Calculated properties

MACE-MPA-0 (machine-learned potential) gives tetragonal HfGeSi4P8 in I-4 a formation energy of -0.1 eV/atom. SevenNet-l3i5 (machine-learned potential) predicts that CoCu2Al2 in R3m has a lowest optical phonon frequency at Γ (imaginary shown as negative) of 78.15 1/cm. SevenNet-0 (machine-learned potential) predicts that trigonal WSTe in P-3m1 (remark: doubtful: it includes the strain energy of another functional's geometry) has a formation energy of -0.4 eV/atom. SevenNet-0 (machine-learned potential) predicts that orthorhombic Na2AgCuO4 in Amm2 has a volume per atom of 15 Å^3/atom.